| Formula | Symmetry | Case | Functional | Result |
|---|---|---|---|---|
| TiSi9C10 | P-4m2 | - | r²SCAN+rVV10 | bulk modulus K 222 GPa |
| Li7BeO16 | Cm | - | a learned potential, on a structure that the potential relaxed and DFT didn't | MLIP-relaxed volume (no DFT relaxation) 8.59 Å³ per atom; MLIP formation energy (MLIP-relaxed structure, no DFT relaxation) -1.044 eV atom⁻¹; ΔE_MLIP vs. competing phases (MLIP-relaxed, not DFT-relaxed) 197 meV atom⁻¹ |
| indium oxybromide (InOBr) | Pmmn | Mg atom occupying an In lattice site | r²SCAN+rVV10, against HSE06's band edges | defect acceptor level above the valence band edge 1.31 eV; deepest defect level measured from the nearest band edge 1.31 eV |
| Yb4Al2Sb2Se3 | R-3m | - | hybrid DFT (HSE06) | calculated direct gap E_g^dir 1.54 eV |
| witherite (BaCO3) | Pnma | - | DFT (r2SCAN) | calculated VBM–CBM gap 4.98 eV |
| Cs2ZnGeS4 | C2 | start: r²SCAN | GW (G0W0@r²SCAN) | calculated VBM–CBM gap 4.94 eV |
| Cs4AsO3 | R-3m | - | r²SCAN+rVV10 | mass density 3.63 g/cm³; E_hull (compound itself excluded from the hull) 57 meV atom⁻¹; atomization energy per atom 3.32 eV atom⁻¹; N(E_F) 0.34 per eV per atom |
| Ac4Mg7Ge6 | C2/m | (31-4) slab | DFT (r2SCAN) | electron work function 3.37 eV |
| Ag5Al3Se6I2 | I-43m | - | r²SCAN+rVV10, with faces that a learned potential relaxed and DFT didn't | E_f (5 nm NP, from slabs relaxed by MLIP, not DFT) -0.464 eV atom⁻¹ |
| GeH2TeO6 | P1 | - | r²SCAN+D4 | bulk modulus K 66 GPa |
| RuB | P-6m2 | - | DFT-PBEsol | formation energy per atom -0.36 eV atom⁻¹ |
| InSbSe | P3m1 | - | r²SCANh | calculated direct gap E_g^dir 0.87 eV; calculated E_g^SOC 0.72 eV; mass density 5.24 g/cm³; E_hull (compound itself excluded from the hull) 12 meV atom⁻¹ |
| Sr8NiFe6RhO24 | Pm-3m | - | DFT (r2SCAN) | net magnetic moment μ 0.64 μB per atom |
| BaMg2GaAlN4 | I-4 | - | DFT (r2SCAN) | volume per atom 13.2 Å³ per atom |
| Sc6Ta2C7 | C2/m | interstitial H | DFT (r2SCAN) | E_b of one added H atom 1.50 eV; effective volume of one added hydrogen atom -1.1 Å³; change in the cell's net magnetic moment due to a single hydrogen interstitial -0.93 μ_B |
| PbMgGeS4 | I-4 | - | DFT (r2SCAN) | mass density 4.28 g/cm³; atomization energy per atom 3.70 eV atom⁻¹ |